CHGNet 0.3.0 (machine-learned potential) predicts that ZrTiO4 (I-4m2) (-3% uniaxial strain along [001]) has a strain energy of 3.784 meV atom⁻¹ and a σ (uniaxial, tension positive) of -2.854 GPa. DFT-PBE predicts that PdCoF$_{4}$ (Cmmm, #65) (+1.5% biaxial strain in the (001) plane, other dimensions held) has a magnetic moment per atom of 0.22 μB per atom.